Relaxed structures from a DFT study of the gas-phase ligand exchange WH2Cp2 + Al(N(CH3)2)3 → WH(N(CH3)2)Cp2 + AlH(N(CH3)2)2

They can include metastable forms and fragments. Learned potentials proposed many of the starting structures.

A free molecule (12 C, 17 H, 1 N and 1 W atoms, singlet), relaxed in ωB97X-D3(BJ):
31
pbc="F F F"
W -0.517 -0.063 -0.013
C 2.451 0.299 0.576
H 3.206 1.092 0.758
H 2.099 -0.059 1.556
H 3.002 -0.549 0.101
N 1.353 0.786 -0.217
C 1.828 1.413 -1.425
H 1.013 1.933 -1.946
H 2.624 2.155 -1.208
H 2.273 0.687 -2.15
C -0.427 -1.346 -1.976
H -0.431 -0.901 -2.969
C 0.72 -1.685 -1.234
H 1.745 -1.491 -1.548
C 0.334 -2.197 0.033
H 1.001 -2.589 0.797
C -1.111 -2.217 0.042
H -1.728 -2.653 0.822
C -1.586 -1.669 -1.193
H -2.62 -1.592 -1.522
C -0.535 1.737 1.569
H 0.328 2.394 1.644
C -0.668 0.487 2.226
H -0.023 0.1 3.012
C -1.906 -0.093 1.757
H -2.359 -1.002 2.143
C -2.478 0.775 0.775
H -3.433 0.656 0.27
C -1.604 1.912 0.671
H -1.742 2.763 0.007
H -0.811 0.918 -1.357

The reactants' complex (1 Al, 16 C, 30 H, 3 N and 1 W atoms, singlet), relaxed in ωB97X-D3(BJ):
51
pbc="F F F"
W 1.718 -0.784 0.408
C 3.133 -2.344 -0.35
H 3.94 -2.749 0.255
C 3.236 -1.219 -1.239
H 4.12 -0.613 -1.426
C 1.979 -1.094 -1.898
H 1.706 -0.328 -2.618
C 1.111 -2.1 -1.417
H 0.07 -2.212 -1.712
C 1.806 -2.886 -0.446
H 1.419 -3.768 0.06
C 3.056 0.406 1.827
H 3.959 0.925 1.512
C 1.762 0.983 1.949
H 1.475 1.991 1.662
C 0.868 -0.006 2.426
H -0.202 0.132 2.574
C 1.587 -1.226 2.622
H 1.186 -2.145 3.042
C 2.953 -0.961 2.261
H 3.781 -1.661 2.353
H 1.336 0.669 -0.399
H 0.042 -1.035 0.432
Al -0.917 0.465 -0.234
C -1.47 2.484 1.749
H -0.75 2.855 2.514
H -2.221 3.292 1.614
H -1.994 1.615 2.175
N -0.818 2.127 0.512
C -0.132 3.255 -0.064
H -0.822 4.082 -0.335
H 0.41 2.972 -0.977
H 0.617 3.698 0.632
C -2.346 -1.836 0.977
H -2.886 -2.459 0.228
H -1.341 -2.272 1.098
H -2.883 -1.977 1.94
N -2.266 -0.448 0.604
C -3.585 0.14 0.484
H -3.514 1.195 0.172
H -4.143 0.116 1.444
H -4.219 -0.382 -0.266
C -0.343 1.172 -3.018
H -1.009 1.967 -3.42
H 0.534 1.678 -2.583
H 0.017 0.597 -3.9
N -0.988 0.321 -2.052
C -2.023 -0.484 -2.663
H -2.827 0.125 -3.13
H -1.619 -1.137 -3.467
H -2.5 -1.133 -1.912
